Crystal & Case & Functional & Remark & Result \\
\hline
amorphous In-Ga-Zn oxide (In:Ga:Zn = 2:1:2) & 28 In atoms, defect-free, quenched sample 7 & DFT (r2SCAN) & such values missed their lab check, which had only other elements; a learned potential made the glass & mean size of the quadrupole coupling C_Q of ¹¹⁵In (over all) 210 MHz; mean size of the quadrupole coupling C_Q of ¹¹⁵In (over the 3 bonded to 4 O) 243 MHz; mean size of the quadrupole coupling C_Q of ¹¹⁵In (over the 9 bonded to 5 O) 229 MHz; mean size of the quadrupole coupling C_Q of ¹¹⁵In (over the 16 bonded to 6 O) 194 MHz \\
amorphous mixed oxide of indium, gallium and zinc in the atomic proportions 4:1:1 & in the absence of defects & r2SCAN with semicore states & such values missed their lab check, which had only other elements; a learned potential made the glass & mean size of the quadrupole coupling C_Q of ¹¹⁵In (mean over 7 quenched samples) 216 MHz; mean size of the quadrupole coupling C_Q of ¹¹⁵In (lowest of 7 quenched samples) 199 MHz; mean size of the quadrupole coupling C_Q of ¹¹⁵In (highest of 7 quenched samples) 230 MHz; scatter (1σ) of the mean size of the quadrupole coupling C_Q of ¹¹⁵In (over 7 quenched samples) 10 MHz \\
amorphous mixed oxide of indium, gallium and zinc in the atomic proportions 2:3:1 & 24 In atoms, quenched, defect-free, sample ID 3 & HSE06 on r2SCAN geometries & such values missed their lab check, which had only other elements; a learned potential made the glass & mean size of the quadrupole coupling C_Q of ¹¹⁵In (over all) 216 MHz; mean size of the quadrupole coupling C_Q of ¹¹⁵In (over the 3 bonded to 5 O) 315 MHz; mean size of the quadrupole coupling C_Q of ¹¹⁵In (over the 19 bonded to 6 O) 189 MHz \\
a-In-Ga-O (cation ratio In:Ga = 2:1) & 48 In atoms, quenched, defect-free, sample ID 4 & HSE06 on r2SCAN geometries & such values missed their lab check, which had only other elements; a learned potential made the glass & mean size of the quadrupole coupling C_Q of ¹¹⁵In (over all) 225 MHz; mean size of the quadrupole coupling C_Q of ¹¹⁵In (over the 17 bonded to 5 O) 262 MHz; mean size of the quadrupole coupling C_Q of ¹¹⁵In (over the 27 bonded to 6 O) 200 MHz; mean size of the quadrupole coupling C_Q of ¹¹⁵In (over the 4 bonded to 7 O) 233 MHz \\